{"formula": "Au4PdZr", "sg": "C2/m, #12", "xc": "r2SCAN", "CIE L*": 76, "a* (CIELAB colour)": 3, "yellowness (b*)": 1, "C*ab": 3}